DFT results

compound	symmetry	functional	result
BiGaCr2S6	P2_1/m	r2SCAN meta-GGA	quadrupole coupling size (Ga) 18.2 MHz; highest NQR line (Ga) 10.1 MHz
Ba3Cu2Ga2	C2/m	r2SCAN meta-GGA	electrons per atom (filled shells, Ba 5p) 6.0; band centre from the Fermi level (filled shells, Ba 5p) -13.93 eV; electrons per atom (filled shells, Cu 3d) 9.8; band centre from the Fermi level (filled shells, Cu 3d) -2.71 eV; electrons per atom (filled shells, Ga 4s) 1.5; band centre from the Fermi level (filled shells, Ga 4s) -5.83 eV